## AlInO3 (space group P6_3/mmc), temperature: 300
DFT-r2SCAN results
phonon thermal conductivity κph in the direction where it is highest, from the Boltzmann equation with r2SCAN at 300 K: 30.16 W/m·K
average lattice thermal conductivity κL at 300 K without isotope scattering (Boltzmann transport equation, r2SCAN): 28.93 W/m·K
τ_4ph⁻¹/τ_tot⁻¹ for heat-carrying modes (r2SCAN-BTE, T = 300 K): 2.7 %
phonon mean-free-path at a normalised accumulated thermal conductivity of 0.5 at 300 K (Peierls–Boltzmann equation, r²SCAN): 101.5 nm
lattice thermal conductivity along the a axis at 300 K from the Boltzmann transport equation with r2SCAN: 30.16 W/m·K
b-axis lattice thermal conductivity at 300 K from the Boltzmann transport equation with r2SCAN: 30.16 W/m·K

## V4BeSe7S (space group R3m)
DFT-r2SCAN results
crystal density: 5.21 g/cm^3
decomposition energy (negative if stable): 5 meV/atom
cohesive energy of the solid: 4.29 eV per atom

## ThAg4La2Tl2Te8 (space group C2/m)
DFT-r2SCAN results
crystal density: 7.03 g/cm^3
decomposition energy (negative if stable): 3 meV/atom
cohesive energy of the solid: 3.75 eV per atom

## ScGeSbTe4 (space group P2_1/m)
r2SCAN+rVV10 results
phonon thermal conductivity κph in the direction where it is highest, from the Boltzmann equation with r2SCAN at 300 K: 3.41 W/m·K

## Al6Mg5O14 (space group P-1), temperature: 300
DFT-r2SCAN results
τ_4ph⁻¹/τ_tot⁻¹ for heat-carrying modes (r2SCAN-BTE, T = 300 K): 2.8 %
phonon mean-free-path at a normalised accumulated thermal conductivity of 0.5 at 300 K (Peierls–Boltzmann equation, r²SCAN): 66.0 nm

## V2Ga4O11 (space group P2_1/c)
DFT-r2SCAN results
remark: without LO-TO splitting
ω_max(Γ): 1035 cm⁻¹

## Al2CuCsTe4 (space group Ama2)
r2SCAN+rVV10 results
orientation-averaged dn/dp: 65.79 10⁻³ per GPa
highest photoelastic stress coefficient: 33.2 per TPa
max. AOFM for longitudinal acoustic waves: 177.50 10⁻¹⁵ s³/kg
highest value of the Brillouin figure n⁷p²/(ρv): 1673.9 10⁻⁹ m² s/kg

## Al5GaZn3 (space group P3m1)
DFT-r2SCAN results
cell volume per atom: 15.6 A^3/atom

## Ga2HgGeAs4 (space group I-42m), temperature: 300, grain: 50
Boltzmann equation in PET-MAD, on a structure that the potential relaxed and DFT didn't results
κl,avg (grain size 50 nm, 300 K, MLIP-BTE): 2.88 W/m·K

## BiSbS3 (space group Pnma)
r2SCAN+rVV10 results
crystal density: 5.71 g/cm^3
decomposition energy (negative if stable): 1 meV/atom
cohesive energy of the solid: 3.28 eV per atom

## Cd5GeAs2S4 (space group P-4m2)
DFT-r2SCAN results
formation enthalpy: -0.56 eV per atom

## Ag (space group Cmcm)
DFT-r2SCAN results
crystal density: 10.26 g/cm^3
decomposition energy (negative if stable): 23 meV/atom
cohesive energy of the solid: 2.85 eV per atom
total density of states (TDOS) at EF: 0.25 per eV per atom
measured: Ag (cubic close-packed, Fm-3m): density 10.5 g/cm³; Ag (fcc, Fm-3m): cohesive energy 284.6 kJ/mol